Al4BAs5 (R3m); r2SCAN; crystallographic density Dx 3.875 g/cc; ⟨dNN⟩ 2.342 angstrom; unit cell dimension a 3.901 angstrom; lattice parameter c 48.13 angstrom; average distance from the As site to the atoms in its nearest-neighbour shell 2.392 angstrom
Ba2RbSbO (P4/mmm); HSE06; crystallographic density Dx 5.187 g/cc; ⟨dNN⟩ 2.935 angstrom; unit cell dimension a 5.420 angstrom; lattice parameter c 5.426 angstrom; ⟨dNN⟩ (Rb site, 2-fold coordination) 2.713 angstrom